DFT results

| Formula | Space group | Theory | Remark | Magnetic moment [Bohr magnetons per atom] |
|---|---|---|---|---|
| Ni27Sb20Sm12 | #174 | r²SCAN+rVV10 | 4f moments left out | 0.0 |
| O3SrTc | #194 | r2SCAN meta-GGA | the magnetic order is undecided | 0.0 |
| K2NaTlZn6O8 | P1 | r2SCAN meta-GGA | - | 0.0 |
| B6BaO10 | #4 | r2SCAN meta-GGA | - | 0.0 |